First-principles data

## AlB4N4As (Cm)
GFN1-xTB (tight binding) results
lowest q = 0 optical phonon frequency ν_opt (minus sign if imaginary): 49.83 1/cm

## CuPt-ordered Ga2PAs, +2.25% biaxial strain in the (0001) plane
DFT-PBE results
lowest q = 0 optical phonon frequency ν_opt (minus sign if imaginary): 69.73 1/cm

## RbCsI2 (P4/mmm)
SevenNet-l3i5+D3(BJ) (machine-learned potential) results
lowest q = 0 optical phonon frequency ν_opt (minus sign if imaginary): 35.50 1/cm

## AlScIn4N6 (P3m1), at 10 GPa
DFT-PBEsol results
lowest q = 0 optical phonon frequency ν_opt (minus sign if imaginary): 44.98 1/cm

## ZrO2 (P42/nmc)
DFT-PBEsol results
remark: doubtful: two programs disagree under PBEsol
lowest q = 0 optical phonon frequency ν_opt (minus sign if imaginary): 114.7 1/cm

## In2PAs (P-4m2), +2% biaxial strain in the (100) plane, other dimensions held
DFT (LDA) results
lowest q = 0 optical phonon frequency ν_opt (minus sign if imaginary): 62.18 1/cm

## Sn2SeTe (R-3m)
PET-MAD-S 1.6 (machine-learned potential) results
lowest q = 0 optical phonon frequency ν_opt (minus sign if imaginary): -28.69 1/cm

## marcasite-type RuAs2 (Pnnm), -1.5% uniaxial strain along [010]
DFT-r2SCAN results
lowest q = 0 optical phonon frequency ν_opt (minus sign if imaginary): 134.4 1/cm